{"compound": "Ca4Pd4As3", "space_group": "#15", "method": "r²SCAN", "average Bader volume per Ca atom [Å³]": 13.6, "average Bader volume per Pd atom [Å³]": 23.2, "average Bader volume per As atom [Å³]": 24.8}
{"compound": "C16H13ClN2O3", "space_group": "#9", "method": "r2SCAN+rVV10", "average Bader volume per C atom [Å³]": 10.1, "average Bader volume per H atom [Å³]": 5.6, "average Bader volume per O atom [Å³]": 16.3, "average Bader volume per N atom [Å³]": 12.3, "average Bader volume per Cl atom [Å³]": 30.0}
{"compound": "Li2LaPuO2Se2", "space_group": "P4mm", "method": "r²SCAN", "average Bader volume per Li atom [Å³]": 3.5, "average Bader volume per La atom [Å³]": 19.8, "average Bader volume per Pu atom [Å³]": 19.9, "average Bader volume per O atom [Å³]": 12.8, "average Bader volume per Se atom [Å³]": 37.8}
{"compound": "elpasolite Rb2NaFeF6", "method": "r2SCAN+U", "average Bader volume per Rb atom [Å³]": 23.5, "average Bader volume per Na atom [Å³]": 7.8, "average Bader volume per Fe atom [Å³]": 7.1, "average Bader volume per F atom [Å³]": 14.8}
{"compound": "La5Pt2In", "space_group": "#140", "method": "r²SCAN", "average Bader volume per La atom [Å³]": 26.7, "average Bader volume per Pt atom [Å³]": 32.2, "average Bader volume per In atom [Å³]": 42.9}
{"compound": "Sr2CeYCu2RuO10", "space_group": "#107", "method": "r2SCAN+U", "average Bader volume per Sr atom [Å³]": 16.3, "average Bader volume per Ce atom [Å³]": 14.8, "average Bader volume per Y atom [Å³]": 11.9, "average Bader volume per Cu atom [Å³]": 9.6, "average Bader volume per Ru atom [Å³]": 9.4, "average Bader volume per O atom [Å³]": 12.2}
{"compound": "Ca6Pd5Au", "space_group": "Immm", "method": "r²SCAN", "average Bader volume per Ca atom [Å³]": 13.5, "average Bader volume per Pd atom [Å³]": 29.8, "average Bader volume per Au atom [Å³]": 31.7}
{"compound": "InSn5Te6", "space_group": "#12", "method": "r2SCAN+rVV10", "average Bader volume per In atom [Å³]": 24.2, "average Bader volume per Sn atom [Å³]": 25.6, "average Bader volume per Te atom [Å³]": 37.2}